First-principles data

At the DFT-PBEsol level, TeSe₇ (space group Pm3̄m) (remark: doubtful: the cell and its end members may not have kept one structure) shows an energy of mixing from Te and Se in the Pm-3m structure of 7.624 meV/atom.